We ran PBE+D4 on the (10-10) surface plane of wurtzite cadmium selenide [No. 186] (18.7 Å thick) and found that its surface energy is 0.40 J/m².

We ran GGA-PBEsol on the (11-20) surface plane of magnesium lanthanum tantalum oxide Mg2LaTaO6 [No. 148] (8.4 Å thick) and found that its surface energy is 0.99 J/m².

When the (11-20) surface plane of PtPdSbI [No. 156] (8.5 Å thick) is calculated with GGA-PBEsol (remark: doubtful: it includes the strain energy of another functional's geometry), the surface energy is 0.50 J/m².

We ran GGA-PBEsol on the (001) surface of MnWO4 [P2/c] (5.0 Å film) and found that its surface energy is 0.86 J/m².